DFT results

Within HSE, Ga₂NAs (No. 156) (-0.5% biaxial strain in the (0001) plane) is found to have a volume of 17 Å³ per atom.